{"compound": "Al6Co8GeIn", "space_group": "Fmmm", "method": "MACE-MPA-0 (machine-learned potential)", "arithmetic mean of the Voigt and Reuss shear moduli [GPa]": 94.93, "Young's modulus (Voigt–Reuss–Hill average) [GPa]": 242.2, "νH": 0.276, "longitudinal wave speed cL in a polycrystal [km s⁻¹]": 6.592, "aggregate shear-wave velocity VS [km s⁻¹]": 3.668, "Debye temperature from elastic wave velocities [K]": 530.1}
{"compound": "Ni7Pt", "space_group": "P-6m2", "method": "PET-OMat-S (machine-learned potential)", "arithmetic mean of the Voigt and Reuss shear moduli [GPa]": 73.80, "Young's modulus (Voigt–Reuss–Hill average) [GPa]": 197.6, "elastic modulus C11 [GPa]": 327.7, "elastic modulus C12 [GPa]": 154.7, "elastic modulus C13 [GPa]": 130.9, "elastic modulus C33 [GPa]": 348.5}
{"compound": "Al5Ir2Nb", "space_group": "I4/mmm", "system": "at the lattice parameters of NbNi2Al5", "method": "MACE-MPA-0 (machine-learned potential)", "arithmetic mean of the Voigt and Reuss shear moduli [GPa]": 116.4, "Young's modulus (Voigt–Reuss–Hill average) [GPa]": 301.3, "elastic modulus C11 [GPa]": 368.4, "elastic modulus C12 [GPa]": 190.3, "elastic modulus C13 [GPa]": 184.5, "elastic modulus C33 [GPa]": 344.5}
{"compound": "Al4BiGaP4", "space_group": "R3m", "method": "PET-OMAD-S (machine-learned potential)", "arithmetic mean of the Voigt and Reuss shear moduli [GPa]": 32.29, "Young's modulus (Voigt–Reuss–Hill average) [GPa]": 84.11, "elastic modulus C11 [GPa]": 117.0, "elastic modulus C12 [GPa]": 53.45, "elastic modulus C13 [GPa]": 40.28, "elastic modulus C33 [GPa]": 136.5}
{"compound": "CdIn2O4 (cadmium indate)", "space_group": "R3m", "method": "GGA-PBEsol", "arithmetic mean of the Voigt and Reuss shear moduli [GPa]": 43.82, "Young's modulus (Voigt–Reuss–Hill average) [GPa]": 119.2, "elastic modulus C11 [GPa]": 212.4, "elastic modulus C12 [GPa]": 111.5, "elastic modulus C13 [GPa]": 102.9}
{"compound": "Mn3S2Te", "space_group": "P6_3mc", "method": "SevenNet-l3i5 (machine-learned potential)", "arithmetic mean of the Voigt and Reuss shear moduli [GPa]": 12.53, "Young's modulus (Voigt–Reuss–Hill average) [GPa]": 34.34, "elastic modulus C11 [GPa]": 62.65, "elastic modulus C12 [GPa]": 40.48, "elastic modulus C13 [GPa]": 32.56, "elastic modulus C33 [GPa]": 61.09}
{"compound": "Co2NiPd3", "space_group": "P3m1", "method": "EAM (force field)", "arithmetic mean of the Voigt and Reuss shear moduli [GPa]": 53.55, "Young's modulus (Voigt–Reuss–Hill average) [GPa]": 145.4, "elastic modulus C11 [GPa]": 262.4, "elastic modulus C12 [GPa]": 154.4, "elastic modulus C13 [GPa]": 113.9, "elastic modulus C33 [GPa]": 251.2}
{"compound": "AlMo4Sn", "space_group": "I422", "method": "MACE-MPA-0 (machine-learned potential)", "arithmetic mean of the Voigt and Reuss shear moduli [GPa]": 34.95, "Young's modulus (Voigt–Reuss–Hill average) [GPa]": 99.13, "elastic modulus C11 [GPa]": 256.3, "elastic modulus C12 [GPa]": 213.9, "elastic modulus C13 [GPa]": 150.6, "elastic modulus C33 [GPa]": 274.0}
{"compound": "BaPb3S4", "space_group": "Cmmm", "method": "GGA-PBEsol", "arithmetic mean of the Voigt and Reuss shear moduli [GPa]": 28.58, "Young's modulus (Voigt–Reuss–Hill average) [GPa]": 73.34, "νH": 0.283, "longitudinal wave speed cL in a polycrystal [km s⁻¹]": 3.734, "aggregate shear-wave velocity VS [km s⁻¹]": 2.055}
{"compound": "AgClGa2S3", "space_group": "Cm", "method": "r²SCAN", "arithmetic mean of the Voigt and Reuss shear moduli [GPa]": 16.24, "Young's modulus (Voigt–Reuss–Hill average) [GPa]": 42.05, "νH": 0.294, "longitudinal wave speed cL in a polycrystal [km s⁻¹]": 3.810, "aggregate shear-wave velocity VS [km s⁻¹]": 2.056}
{"compound": "CoMn3", "space_group": "P-4m2", "method": "MACE-MPA-0 (machine-learned potential)", "arithmetic mean of the Voigt and Reuss shear moduli [GPa]": 103.0, "Young's modulus (Voigt–Reuss–Hill average) [GPa]": 246.0, "largest normal-mode wavenumber at the simulation cell's Brillouin-zone center [1/cm]": 206.7, "νH": 0.194, "longitudinal wave speed cL in a polycrystal [km s⁻¹]": 5.633, "aggregate shear-wave velocity VS [km s⁻¹]": 3.469}
{"compound": "CuGa3NiPdY3", "space_group": "P-6", "system": "at the lattice parameters of Y3PdNiCuAl3", "method": "SevenNet-0 (machine-learned potential)", "arithmetic mean of the Voigt and Reuss shear moduli [GPa]": 14.07, "Young's modulus (Voigt–Reuss–Hill average) [GPa]": 39.89, "elastic modulus C11 [GPa]": 102.9, "elastic modulus C12 [GPa]": 73.13, "elastic modulus C13 [GPa]": 73.35, "elastic modulus C33 [GPa]": 85.24}
{"compound": "AlC2GeMo4", "space_group": "P-6m2", "method": "PET-OMat-S (machine-learned potential)", "arithmetic mean of the Voigt and Reuss shear moduli [GPa]": 81.88, "Young's modulus (Voigt–Reuss–Hill average) [GPa]": 215.3, "elastic modulus C11 [GPa]": 283.4, "elastic modulus C12 [GPa]": 117.9, "elastic modulus C13 [GPa]": 168.7, "elastic modulus C33 [GPa]": 275.6}
{"compound": "I3InK", "space_group": "R3", "method": "PET-MAD-S 1.6+D3(BJ) (machine-learned potential)", "arithmetic mean of the Voigt and Reuss shear moduli [GPa]": 5.23, "Young's modulus (Voigt–Reuss–Hill average) [GPa]": 14.03, "elastic modulus C11 [GPa]": 24.03, "elastic modulus C12 [GPa]": 13.66, "elastic modulus C13 [GPa]": 11.94, "elastic modulus C33 [GPa]": 15.50}
{"compound": "Co2NiPtTi2W2", "space_group": "Cmmm", "method": "SevenNet-0 (machine-learned potential)", "arithmetic mean of the Voigt and Reuss shear moduli [GPa]": 57.68, "Young's modulus (Voigt–Reuss–Hill average) [GPa]": 160.1, "νH": 0.388, "longitudinal wave speed cL in a polycrystal [km s⁻¹]": 4.983, "aggregate shear-wave velocity VS [km s⁻¹]": 2.134, "Debye temperature from elastic wave velocities [K]": 300.2}
{"compound": "CaCoGe2Ni", "space_group": "P4_2/mmc", "method": "MACE-MPA-0 (machine-learned potential)", "arithmetic mean of the Voigt and Reuss shear moduli [GPa]": 44.34, "Young's modulus (Voigt–Reuss–Hill average) [GPa]": 114.4, "elastic modulus C11 [GPa]": 150.3, "elastic modulus C12 [GPa]": 37.51, "elastic modulus C13 [GPa]": 75.62, "elastic modulus C33 [GPa]": 146.2}
{"compound": "Al5Ni2Pt2Ru", "space_group": "P4mm", "method": "PET-OMat-S (machine-learned potential)", "arithmetic mean of the Voigt and Reuss shear moduli [GPa]": 63.67, "Young's modulus (Voigt–Reuss–Hill average) [GPa]": 170.2, "elastic modulus C11 [GPa]": 211.7, "elastic modulus C12 [GPa]": 145.7, "elastic modulus C13 [GPa]": 154.9, "elastic modulus C33 [GPa]": 236.4}
{"compound": "Al2Co3Nb", "space_group": "P4/mmm", "method": "SevenNet-0 (machine-learned potential)", "arithmetic mean of the Voigt and Reuss shear moduli [GPa]": 40.46, "Young's modulus (Voigt–Reuss–Hill average) [GPa]": 113.6, "elastic modulus C11 [GPa]": 216.0, "elastic modulus C12 [GPa]": 170.6, "elastic modulus C13 [GPa]": 195.4, "elastic modulus C33 [GPa]": 252.8}
{"compound": "InSeCl7", "space_group": "P1", "method": "PET-MAD-S 1.6+D3(BJ) (machine-learned potential)", "arithmetic mean of the Voigt and Reuss shear moduli [GPa]": 5.85, "Young's modulus (Voigt–Reuss–Hill average) [GPa]": 14.81, "νH": 0.266}
{"compound": "Ta5Ni", "space_group": "C2/m", "method": "EAM (force field)", "arithmetic mean of the Voigt and Reuss shear moduli [GPa]": 53.48, "Young's modulus (Voigt–Reuss–Hill average) [GPa]": 144.3, "energy per atom referenced to the P4/mmm structure [meV/atom]": 7.02, "νH": 0.349, "longitudinal wave speed cL in a polycrystal [km s⁻¹]": 3.808, "aggregate shear-wave velocity VS [km s⁻¹]": 1.832}
{"compound": "Cd2SeTe", "space_group": "R3m", "system": "at the lattice parameters of Hg2SeTe", "method": "GGA-PBEsol", "arithmetic mean of the Voigt and Reuss shear moduli [GPa]": 14.63, "Young's modulus (Voigt–Reuss–Hill average) [GPa]": 39.32, "elastic modulus C11 [GPa]": 65.40, "elastic modulus C12 [GPa]": 31.96, "elastic modulus C13 [GPa]": 28.03, "elastic modulus C33 [GPa]": 69.86}
{"compound": "MoNb2Ti", "space_group": "P4/mmm", "method": "PET-OMat-S (machine-learned potential)", "arithmetic mean of the Voigt and Reuss shear moduli [GPa]": 26.60, "Young's modulus (Voigt–Reuss–Hill average) [GPa]": 75.58, "elastic modulus C11 [GPa]": 250.8, "elastic modulus C12 [GPa]": 126.9, "elastic modulus C13 [GPa]": 118.1, "elastic modulus C33 [GPa]": 209.4}
{"compound": "Zr3Co2Ga3", "space_group": "P-62m", "method": "PET-OMat-S (machine-learned potential)", "arithmetic mean of the Voigt and Reuss shear moduli [GPa]": 61.13, "Young's modulus (Voigt–Reuss–Hill average) [GPa]": 157.0, "elastic modulus C11 [GPa]": 190.8, "elastic modulus C12 [GPa]": 89.29, "elastic modulus C13 [GPa]": 87.21, "elastic modulus C33 [GPa]": 181.9}
{"compound": "NiPt12Re3", "space_group": "P4/mmm", "method": "PET-OMat-S (machine-learned potential)", "arithmetic mean of the Voigt and Reuss shear moduli [GPa]": 84.31, "Young's modulus (Voigt–Reuss–Hill average) [GPa]": 227.2, "elastic modulus C11 [GPa]": 327.6, "elastic modulus C12 [GPa]": 203.6, "elastic modulus C13 [GPa]": 208.0, "elastic modulus C33 [GPa]": 335.6}